DFT results

r2SCAN meta-GGA gives Mn2ZnGa (space group I4/mmm, No. 139) a modulus of the electron spin polarization P(E_F) of 20 % and a magnetic energy difference ΔE = E_other − E_FM (lowest-energy other order) of 12 meV per magnetic atom.